Simulation summary

- Zn2TeO5 (C2/c): r²SCAN bulk modulus K 152 GPa
- zirconium iron germanide (ZrFe6Ge4) (R-3m): r²SCAN V/N 13.7 Å^3/atom
- calcium gold scandium selenide (CaAuScSe3) (P21/m): r²SCAN nearest-neighbour Au–Se distance 2.61 Å, nearest-neighbour Sc–Se distance 2.74 Å, nearest-neighbour Ca–Se distance 2.97 Å
- InNbSeS (P3m1): r²SCAN bulk modulus K 50 GPa
- cesium manganese indium chloride (Cs4Mn3InCl12) (Im-3m): HSE computed bandgap energy 0.94 eV
- KYP2Se6 (P212121): r2SCAN+rVV10 energy above hull (E_hull) 0.0 meV per atom, cohesive energy per atom 3.80 eV atom⁻¹, theoretical density 4.09 g cm⁻³
- BaSc2Si3O10 (P21/m): r²SCAN stiffness coefficient c46 19.0 GPa
- La2Cr2C2N (C2/m): r²SCAN nearest-neighbour Cr–N distance 1.86 Å, nearest-neighbour Cr–C distance 2.00 Å, nearest-neighbour La–N distance 2.57 Å
- CaPtGa3 (I4mm): r²SCAN ⟨q_Bader⟩(Ca) 1.43 e, ⟨q_Bader⟩(Pt) -1.50 e, ⟨q_Bader⟩(Ga) 0.02 e
- NaAgBrCl (P-6m2): r2SCAN + SOC spin splitting of the valence band 73 meV, conduction-band spin splitting 0.00 meV
- C30H32Cl2Cu2N6O2S2 (C2/m): r2SCAN+rVV10 nearest-neighbour H–C distance 1.08 Å, nearest-neighbour N–C distance 1.35 Å, closest C–C contact distance 1.38 Å, nearest-neighbour O–S distance 1.50 Å, nearest-neighbour N–Cu distance 1.97 Å, nearest-neighbour Cu–Cl distance 2.39 Å
- Ni-Ir compound Ni5Ir (C2/m): r²SCAN stiffness coefficient c44 139 GPa, stiffness coefficient c55 93.6 GPa, stiffness coefficient c66 139 GPa, stiffness coefficient c15 34.0 GPa, stiffness coefficient c25 1.5 GPa, stiffness coefficient c35 -42.7 GPa
- Ag2ZnGeTe4 (I-42m): r2SCAN+rVV10 CIELAB lightness L* 61, CIE 1976 a* coordinate 1, b* -5, metric chroma C*ab 6
- scandium gallium phosphide (Sc2GaP) (Cmcm): r²SCAN worst-axis resistivity scaling figure of merit ρ0 × λ 90.7 ×10⁻¹⁶ Ω m²
- Ti-Ni-Al compound TiNi2Al3 (P4/mmm): r²SCAN number of electrons in occupied 3d states per Ti atom 3.0, DOS-weighted average of E − EF over occupied Ti 3d states -1.35 eV, number of electrons in occupied 3d states per Ni atom 9.0, DOS-weighted average of E − EF over occupied Ni 3d states -2.37 eV, number of electrons in occupied 3p states per Al atom 2.4, DOS-weighted average of E − EF over occupied Al 3p states -3.99 eV
- calcium aluminum phosphide (Ca5Al2P6) (Pbam): r²SCAN r2SCAN Eg w/o SOC 0.81 eV